Simulation summary

Formula; Space group; System; Functional; Remark; Result
tetragonal Ga2Sn4BiAs; I-4; -; DFT-PBEsol; -; cell volume per atom 31.1 Å³ per atom
Sc2Ti3Mn3P4; Pmm2; -; DFT-r2SCAN; doubtful; "unit-cell edge length a 3.625 Å; cell parameter along the b axis 3.656 Å; c lattice constant 13.61 Å; mass density 4.808 g/cm³; average distance from each atom to its closest neighbor 2.559 Å; average distance d_avg from Mn to the 5 nearest atoms 2.579 Å"
monoclinic Zr2Ta2MoC5; C2/m; neutral Zr vacancy, supercell of 30 atoms; DFT-r2SCAN; -; DOS near E_F (about ±0.4 eV) 0.261 states/eV per atom
monoclinic SnSi8C (010) surface; Cm; 5.6 Å thin film; HISS; doubtful: the run may have ended in a false, metastable or unconverged electronic or spin state; E_vac − E_F 4.90 eV
monoclinic BaCaSr2Cd4; Pm; -; DFT-r2SCAN; -; calculated VBM–CBM gap 0.00 eV
tetragonal Sc4AsSe3; I4/mmm; substitutional Sb impurity at the As site, site fraction 1/4; LAK; -; DOS near E_F (about ±0.4 eV) 0.511 states/eV per atom
AuCu3-type YbTl3; -; -; DFT-r2SCAN; -; cell volume per atom 27.0 Å³ per atom
Cd2HgZn3S6; P3m1; Sb substituting for S (next to 1 Hg and 3 Zn), 1 in 18; MACE-MPA-0+D3(BJ) (machine-learned potential); -; energy of substitution 2.22 eV
Zr5AlC2; P-6m2; neutral C vacancy, 32-atom cell, from the pure elements; vdW-DF2; doubtful: it includes the strain energy of another functional's geometry; E_form 2.63 eV
orthorhombic Hf2InB2 (110) surface; Cmmm; 12.1 Å thin film; DFT-HSE06; -; E_vac − E_F 3.64 eV
Cd2Hg2ZnS5; Cm; -; optB88-vdW; -; hole effective mass m_h* harmonically averaged over directions 0.162 m₀
Sn2O3; R-3; sheet, 2 layers; SOGGA; -; electron band mass 0.91 m₀
WMo2S3Te3; Cm; sheet, 1 layer; PET-OMat-S+D3(BJ) (machine-learned potential); -; formation energy from the elements -0.43 eV per atom
tetragonal Hf8Si; I4/mmm; substitutional Zr impurity at the Hf site (next to 10 Hf and 2 Si), site fraction 1/24; DFT (LDA); doubtful: it includes the strain energy of another functional's geometry; energy of substitution -0.05 eV
hexagonal Ca2AgZn2P3; P6_3/mmc; neutral Ag vacancy, supercell of 48 atoms; r2SCAN+rVV10; -; calculated energy of the lowest unoccupied state relative to the highest occupied state 0.000 eV
monoclinic Cs4Fe2O5; C2/c; -; DFT-r2SCAN; not the ground state; "unit-cell edge length a 7.440 Å; cell parameter along the b axis 18.20 Å; c lattice constant 7.707 Å"
tetragonal Sr4Ag (001) surface; I4/m; 8.1 Å thin film; r2SCAN+D3(BJ)-ATM+SOC; -; E_vac − E_F 2.65 eV
rhombohedral Sc2Fe3Ir; R-3m; substitutional Ni impurity at the Fe site, site fraction 1/12; DFT-PBEsol; -; "unit-cell edge length a 4.835 Å; c lattice constant 12.57 Å; avg. dopant–NN distance (6 neighbors) 2.484 Å; change in average atomic volume -0.097 %"
rhombohedral CoNiCu3; R3m; -; MACE-MPA-0 (machine-learned potential); -; bulk elastic modulus 157 GPa
monoclinic Co2AgCu2Al5; Cm; neutral Cu self-interstitial, supercell of 30 atoms; TM; doubtful: the average over energy may be far from the value at the Fermi level itself, and can even change the other way; DOS near E_F (about ±0.4 eV) 0.393 states/eV per atom
orthorhombic HfPt3Pd4 (100) surface; Immm; 9.8 Å thin film; DFT-HSE06; -; E_vac − E_F 4.90 eV
monoclinic PdBr3; C2/m; -; rVV10; -; DOS near E_F (about ±0.2 eV) 0.903 states/eV per atom
Au4Ag5In; -; (100) film, about 7 Å thick (on the ordered crystal's own axes); TM; -; E_vac − E_F 4.32 eV
hexagonal Zr5Sn3N; P6_3/mcm; neutral Zr vacancy (17-fold site), 36 atoms per supercell, pure elements as reference; DFT-HSE06; doubtful: it includes the strain energy of another functional's geometry; E_form 3.47 eV